{"formula": "amorphous SiO2 surface with 4.1 OH nm⁻²", "case": "etch step (*O)2SiF2 + HF(g) + NH3(g) → (*O)SiF3 + *OH + NH3(g) (HF breaking the Si-O back bond, with NH3 as the proton's relay; once the site has reacted with 1 HF), initial first coordination shell of one Si: F at 1.57, 1.57 Å and O at 1.61, 1.61 Å, in-plane cell area 1.45 nm²", "xc": "ωB97M-V//r²SCAN+rVV10 with a CCSD(T) cluster correction", "remark": "r2SCAN+rVV10 missed its lab check on barriers; a better way to the gas may need less; one patch of a glass that a learned potential made; one site of one small amorphous model; the surface is metastable, as it has a lower form", "E_a,overall (largest rise from any state to a later one, incl. desorption) [eV]": 1.06}